formula & space group & functional & result & measured \\
\hline
orthorhombic Ba6Ag2Zn & Fmmm, orthorhombic & r2SCAN+rVV10 & crystal density 4.80 g/cm^3; formation energy with respect to competing phases 2 meV atom⁻¹; E_coh 2.52 eV/atom; Fermi-level density of states 0.97 per eV per atom & - \\
monoclinic RuP4 (ruthenium tetraphosphide) & C2/c, monoclinic & r2SCAN & crystal density 4.80 g/cm^3; formation energy with respect to competing phases 45 meV atom⁻¹; E_coh 4.45 eV/atom & RuP4 (r (CdP4 type), P21/c): density 4.86 g/cm³ (298 K, X-ray density) \\
Al2B5 & R-3m & r2SCAN & crystal density 3.00 g/cm^3; formation energy with respect to competing phases 369 meV atom⁻¹; E_coh 5.14 eV/atom; Fermi-level density of states 0.16 per eV per atom & - \\
monoclinic Au3Cd2In & P2/c, monoclinic & r2SCAN & crystal density 13.45 g/cm^3; E_coh 2.66 eV/atom; Fermi-level density of states 0.263 per eV per atom & - \\
trigonal BiHg2Te4 & P-3m1, trigonal & r2SCAN+rVV10 & crystal density 7.55 g/cm^3; formation energy with respect to competing phases 130 meV atom⁻¹; E_coh 2.06 eV/atom; Fermi-level density of states 0.56 per eV per atom & - \\
HfNb4C4N & I4/mmm & r2SCAN & crystal density 8.95 g/cm^3; formation energy with respect to competing phases 12 meV atom⁻¹; E_coh 7.62 eV/atom; Fermi-level density of states 0.39 per eV per atom & - \\
tetragonal Pd5SnGe2 & I4/mcm, tetragonal & r2SCAN & crystal density 10.47 g/cm^3; formation energy with respect to competing phases 95 meV atom⁻¹; E_coh 4.36 eV/atom; Fermi-level density of states 0.27 per eV per atom & - \\
hexagonal Li2HfV6N9 & P6322, hexagonal & r2SCAN & crystal density 6.58 g/cm^3; formation energy with respect to competing phases 49 meV atom⁻¹; E_coh 5.75 eV/atom; Fermi-level density of states 0.27 per eV per atom & - \\
Mg2Hg & P6222 & r2SCAN & crystal density 6.56 g/cm^3; formation energy with respect to competing phases 82 meV atom⁻¹; E_coh 1.44 eV/atom; Fermi-level density of states 0.39 per eV per atom & - \\
AcBr3 & R-3c & r2SCAN & crystal density 4.72 g/cm^3; formation energy with respect to competing phases 127 meV atom⁻¹; E_coh 4.15 eV/atom & AcBr3 (P63/m): density 5.85 g/cm³ (printed as specific gravity) \\
zinc-blende ruthenium carbide & - & r2SCAN & crystal density 8.07 g/cm^3; formation energy with respect to competing phases 367 meV atom⁻¹; E_coh 6.59 eV/atom & - \\
Ca8Pd7Ag & Pm-3m & PBEsol & crystal density 5.74 g/cm^3; formation energy with respect to competing phases 19 meV atom⁻¹; Fermi-level density of states 0.38 per eV per atom & - \\